We ran r2SCAN on ZrGa2Al3 [P-4m2] and found that its crystal density is 4.789 g/cm^3, its avg. NN distance rNN is 2.629 Å, its length of lattice vector a is 4.029 Å, its unit-cell parameter c is 6.655 Å and its average nearest-neighbor distance at the 12-coordinate Zr site is 2.875 Å.
We ran r2SCAN on orthorhombic HfN₃Sc₂ [Immm, orthorhombic] and found that its minimum optical phonon frequency ω_min at the Γ point (imaginary modes negative) is 182.2 1/cm.
We ran r2SCAN on orthorhombic Au₃La₂Zn [Pmm2, orthorhombic] and found that its atomic volume is 24 Å³ per atom.
We ran r2SCAN on tetragonal ordered YOCl₀.₅I₀.₅ [P4mm, tetragonal] and found that its minimum optical phonon frequency ω_min at the Γ point (imaginary modes negative) is 64.15 1/cm, its mean phonon thermal conductivity κph at a temperature of 300 K is 3.318 W/m-K, its lattice thermal conductivity perpendicular to the c axis at 300 K is 4.763 W/m-K, its c-axis lattice thermal conductivity at 300 K is 0.428 W/m-K and its isotopically pure lattice thermal conductivity κ_pure at 300 K, averaged over x, y and z is 3.326 W/m-K.
Experiment gives CdO3Sn (perovskite type, Pnma) a density of 7.615 g/cm³ (X-ray cell volume). When rhombohedral CdO₃Sn [R3c, rhombohedral] is calculated with HSE06, the length of lattice vector a is 5.515 Å, the unit-cell parameter c is 14.06 Å, the crystal density is 7.509 g/cm^3, the avg. NN distance rNN is 2.077 Å and the average nearest-neighbor distance around Sn (CN = 6) is 2.069 Å.
When TaZr2Ge6 [C222] is calculated with PBEsol, the atomic volume is 17 Å³ per atom.
When orthorhombic BaSi₂ is calculated with PBEsol (remark: doubtful), the static relative permittivity is 20.
When rhombohedral Co₃GeSr₂ [R3̄m, rhombohedral] is calculated with MACE-MPA-0 (machine-learned potential), the atomic volume is 18 Å³ per atom.